| formula | case | method | remark | base-10 logarithm of the unimolecular rate constant from the adsorbed state in s⁻¹ at 250 °C |
|---|---|---|---|---|
| amorphous SiO2 surface bearing 4.1 OH groups per nm² | reaction O-H* + HfCp2Cl2 → O-Hf(C5H5)Cl2* + CpH (HfCp2Cl2 = dichlorobis(cyclopentadienyl)hafnium) at a full inhibitor layer of (dimethylamino)trimethylsilane (bound by SiMe3(NMe2) + H* → SiC3H9* + C2H7N; 2.8 per nm²), surface cell area 1.45 nm², p = 10 Pa | transition-state theory on optB88-vdW//r²SCAN+rVV10 | not checked against measurements; a higher saddle may lie on the way; a spectator ligand has slipped on or left its metal; one patch of a glass that a learned potential made; the slab has a lower form; with estimated vibrations | -25.2 |